| compound | space group | case | theory | remark | formation energy [eV/atom] | measured |
|---|---|---|---|---|---|---|
| MnO2SSeSr2Zn | P3m1 | 1 + 1 superlattice | DFT-r2SCAN | - | -2.09 | - |
| GeHfRu | Pnma | - | optB86b-vdW | doubtful: it includes the strain energy of another functional's geometry | -0.68 | - |
| Ir2V | C2/m | - | vdW-DF3-opt1 | doubtful: it includes the strain energy of another functional's geometry | -0.42 | - |
| WIr2Pt2 | P4/m | 1 + 1 superlattice | vdW-DF-C09 | doubtful: it includes the strain energy of another functional's geometry | -0.16 | - |
| ZrTiSSe3 | Cm | - | HSE06+D3(BJ) | - | -1.46 | - |
| N2NbSc | R3m | - | DFT-PBEsol | - | -1.73 | - |
| CoFe2Mn | P4/mmm | 4 + 4 superlattice | DFT-PBEsol | - | 0.04 | - |
| AuCuNi6 | P2/c | 2 + 2 superlattice | MACE-MPA-0 (machine-learned potential) | - | 0.07 | - |
| Co3Cu | Imm2 | - | DFT-PBEsol | - | 0.12 | - |
| InS | Fm-3m | - | DFT-r2SCAN | - | -0.56 | InS (Pnnm): formation enthalpy -138.1 kJ/mol, or -0.7157 eV/atom (298.15 K) |
| KCuC2 | P4/mmm | - | PBEsol+D3 | - | 0.42 | - |
| CCdTi2 | R-3m | - | LAK | doubtful: it includes the strain energy of another functional's geometry | -0.57 | - |
| CoHf2Ni | P21/m | - | N12 | doubtful: it includes the strain energy of another functional's geometry | -0.50 | - |
| Al3CoNi2PtRu | R3m | 2 + 2 superlattice | MACE-MPA-0 (machine-learned potential) | - | -0.54 | - |
| NbMoCN | P-6m2 | 4 + 4 superlattice | PET-OMat-S (machine-learned potential) | - | -0.46 | - |
| CaNi3Ru2 | P6/mmm | - | SevenNet-0 (machine-learned potential) | - | 0.07 | - |